DFT results

r2SCAN run on amorphous multicomponent oxide with In, Ga and Zn cations in a mole ratio of 3:1:1, O atom (bonded to 1 In and 2 Ga at 1.81 to 2.11 Å), defect-free, quenched sample 6 (remark: such values missed their lab check; a learned potential made the glass) finished: ¹⁷O quadrupole coupling C_Q (eQV_zz/h) = 5.46 MHz, quadrupole asymmetry parameter η = 0.58
r2SCAN run on indium gallium oxide (amorphous, 1 In per 2 Ga), O atom (bonded to 2 In and 1 Ga at 1.85 to 2.09 Å), defect-free, quenched sample 7 (remark: such values missed their lab check; a learned potential made the glass) finished: ¹⁷O quadrupole coupling C_Q (eQV_zz/h) = 4.95 MHz, quadrupole asymmetry parameter η = 0.73
r2SCAN run on gallium zinc oxide (amorphous, 2 Ga per 1 Zn), O atom (neighbours Ga at 1.87 Å (which has 4 O), Ga at 1.90 Å (4 O), Ga at 1.91 Å (4 O); 2.51 Å from the defect) at an O vacancy (charge 0; the missing O was bonded to 2 Ga and 1 Zn; nearest metals Ga at 1.6 Å, Zn at 1.8 Å, Ga at 2.3 Å, Ga at 2.5 Å and Zn at 3.4 Å) (remark: such values missed their lab check; a learned potential made the glass) finished: ¹⁷O quadrupole coupling C_Q (eQV_zz/h) = 5.42 MHz, quadrupole asymmetry parameter η = 0.22
r2SCAN run on indium gallium oxide (amorphous, 3 In per 1 Ga), O atom (bonded to 3 In and 1 Ga; 3.89 Å from the defect) at an O vacancy holding one H (charge +1; as H on metal; the missing O was bonded to 3 In and 1 Ga; nearest metals In at 2.0 Å, In at 2.1 Å, Ga at 2.1 Å, In at 2.7 Å and Ga at 3.7 Å) (remark: such values missed their lab check; a learned potential made the glass) finished: ¹⁷O quadrupole coupling C_Q (eQV_zz/h) = 1.48 MHz, quadrupole asymmetry parameter η = 0.46
LAK on r2SCAN geometries run on indium gallium oxide (amorphous, 2 In per 1 Ga), O atom (bonded to 4 In; to 3 In without the defect; 1.98 Å from the defect) at interstitial H (charge -1; as a hydroxyl; nearest metals Ga at 2.4 Å, In at 2.5 Å, In at 2.7 Å, In at 2.9 Å and In at 3.0 Å) (remark: such values missed their lab check; a learned potential made the glass; the structure isn't a minimum in HSE06; it may ionize in a larger cell; metals trap two of the electrons, and in HSE06 such forms are almost never as stable as charge +1) finished: ¹⁷O quadrupole coupling C_Q (eQV_zz/h) = 3.16 MHz
LAK on r2SCAN geometries run on a-Ga2O3, O atom (bonded to 3 Ga; 3.69 Å from the defect) at an O vacancy (charge 0; the missing O was bonded to 3 Ga; nearest metals Ga at 1.5 Å, Ga at 1.6 Å, Ga at 2.1 Å, Ga at 3.2 Å and Ga at 3.4 Å) (remark: such values missed their lab check; a learned potential made the glass) finished: ¹⁷O quadrupole coupling C_Q (eQV_zz/h) = 6.37 MHz
r2SCAN run on amorphous In-Ga oxide (In:Ga = 1:5), O atom (bonded to 3 Ga; 3.04 Å from the defect) at an O vacancy (charge 0; the missing O was bonded to 4 Ga; nearest metals Ga at 1.5 Å, Ga at 2.0 Å, Ga at 2.3 Å, Ga at 2.4 Å and Ga at 3.3 Å) (remark: such values missed their lab check; a learned potential made the glass) finished: ¹⁷O quadrupole coupling C_Q (eQV_zz/h) = 4.61 MHz, quadrupole asymmetry parameter η = 0.30
LAK on r2SCAN geometries run on amorphous Ga-Zn oxide (Ga:Zn = 1:2), O atom (bonded to 1 Ga and 3 Zn; 2.21 Å from the defect) at interstitial H (charge -1; as a hydroxyl; nearest metals Ga at 2.4 Å, Ga at 2.6 Å, Zn at 2.6 Å, Zn at 2.8 Å and Zn at 3.0 Å) (remark: such values missed their lab check; a learned potential made the glass; metals trap two of the electrons, and in HSE06 such forms are almost never as stable as charge +1) finished: ¹⁷O quadrupole coupling C_Q (eQV_zz/h) = -2.45 MHz